Simulation summary

Crystal  Space group  System  Method  Remark  Result
orthorhombic NiCoMnV  Pmmm  -  PBEsol+SOC  doubtful  density of states within about 0.2 eV of the Fermi level 0.932 states/eV per atom; largest spin moment on one atom 1.723 μB; largest orbital moment on one atom, in size 0.015 μB
orthorhombic NiVNb2  Ama2  +1.6% strain along [010], no Poisson relaxation  HSEsol+SOC  -  density of states within about 0.2 eV of the Fermi level 0.705 states/eV per atom